Task: estimate the MACE-MPA-0 (machine-learned potential) result for Mg2Cd2HgS5 (Cm, no. 8).
Answer: bulk modulus B 52 GPa

Task: estimate the DFT (PBEsol) result for FeCo5Ga6 (Immm, no. 71).
Answer: bulk modulus B 203 GPa

Task: estimate the MACE-MPA-0 (machine-learned potential) result for SrCuMnSe3 (Cmcm, no. 63).
Answer: bulk modulus B 47 GPa

Q: What does SevenNet-l3i5 (machine-learned potential) give for Ca3Cu2Ga9 (Immm, no. 71)?
A: The bulk modulus B is 52 GPa.

Q: What does DFT (PBEsol) give for CaPtAuAl2 (P4/nmm, no. 129)?
A: The bulk modulus B is 101 GPa.

Task: estimate the PET-OMat-S (machine-learned potential) result for SrZn2InGa (I4mm).
Answer: bulk modulus B 46 GPa

Task: estimate the DFT (PBEsol) result for MnFe4Pt4Ni (P4mm, no. 99) (remark: not the ground state).
Answer: bulk modulus B 221 GPa

Q: What does DFT (PBEsol) give for ZrTi2N4 (Cmcm, no. 63)?
A: The bulk modulus B is 267 GPa.

Task: estimate the MACE-MPA-0 (machine-learned potential) result for SrNi4Ga2 (I4/mcm).
Answer: bulk modulus B 95 GPa

Q: What does r2SCAN meta-GGA give for MnRh5Cu2 (I4/mmm) (remark: doubtful)?
A: The bulk modulus B is 213 GPa.

Q: What does PET-OMAD-S+D3(BJ) (machine-learned potential) give for GaAl3BAs5 (R3m, no. 160)?
A: The bulk modulus B is 80 GPa.

Task: estimate the DFT (PBEsol) result for Ti4Mn3Ir (Pmmm).
Answer: bulk modulus B 207 GPa

Task: estimate the PET-MAD-S 1.6 (machine-learned potential) result for AuInBi (C2/m, no. 12).
Answer: bulk modulus B 59 GPa

Q: What does EAM (force field) give for CoPt2Cu2 (R3m, no. 160)?
A: The bulk modulus B is 177 GPa.

Task: estimate the DFT (PBEsol) result for ZrSc2Sn (P4/mmm, no. 123).
Answer: bulk modulus B 83 GPa

Q: What does PET-OMat-S (machine-learned potential) give for Mg2Cd4TeSe5 (P1, no. 1)?
A: The bulk modulus B is 43 GPa.

Task: estimate the PET-OMAD-S (machine-learned potential) result for BaPd2GaSb (P4/nmm, no. 129).
Answer: bulk modulus B 78 GPa

Q: What does PET-OMat-S (machine-learned potential) give for Ti6In2N (P-3m1, no. 164) (remark: doubtful: the cell is unstable against strain in DFT)?
A: The bulk modulus B is 115 GPa.

Task: estimate the MACE-MPA-0 (machine-learned potential) result for Sr2CuS2O (Immm, no. 71).
Answer: bulk modulus B 61 GPa

Q: What does r2SCAN meta-GGA give for CdHg3Se3Te (R3m)?
A: The bulk modulus B is 47 GPa.

Q: What does DFT (PBEsol) give for RbAuSeS2 (C2/c)?
A: The bulk modulus B is 15 GPa.

Q: What does PET-OMAD-S+D3(BJ) (machine-learned potential) give for Cu2HgGeTe2S2 (Pmn2_1, no. 31)?
A: The bulk modulus B is 67 GPa.

Task: estimate the DFT (PBEsol) result for TaNb2Si2Ge4 (P1, no. 1).
Answer: bulk modulus B 171 GPa

Task: estimate the PET-OMat-S (machine-learned potential) result for InGa5P2As4 (Pm, no. 6).
Answer: bulk modulus B 61 GPa

Task: estimate the PET-OMAD-S+D3(BJ) (machine-learned potential) result for In2Al3Ga3Te4S4 (Cm, no. 8).
Answer: bulk modulus B 38 GPa

Task: estimate the DFT (PBEsol) result for Ru7Ni3 (P-6m2, no. 187).
Answer: bulk modulus B 297 GPa

Q: What does PET-OMat-S (machine-learned potential) give for Mg2Rh6C (Fm-3m, no. 225)?
A: The bulk modulus B is 190 GPa.

Task: estimate the MACE-MPA-0 (machine-learned potential) result for TiV2C2 (R-3m, no. 166).
Answer: bulk modulus B 263 GPa

Q: What does PET-MAD-S 1.6 (machine-learned potential) give for Y3Rh2In (P4/mmm, no. 123)?
A: The bulk modulus B is 77 GPa.

Q: What does DFT (PBEsol) give for Ta2MoSi2 (P4/mbm, no. 127)?
A: The bulk modulus B is 230 GPa.

Task: estimate the DFT (PBEsol) result for Fr2Se3 (Cmc21).
Answer: bulk modulus B 11 GPa

Q: What does PET-OMat-S (machine-learned potential) give for AgCuIn2Te4 (I-42m, no. 121)?
A: The bulk modulus B is 40 GPa.